crystal  system  method  remark  ICOHP(N-Mo), mean for added N bonded to 5 Mo [eV]  mean ICOBI per N–Mo bond, added N with 5 Mo neighbors
initially bare Mo(100), after adsorbing 5.1 N per nm²  0.79 nm² cell  r2SCAN+rVV10  from a provisional projection; r2SCAN+rVV10's magnetism here may be an artefact  -3.23  0.50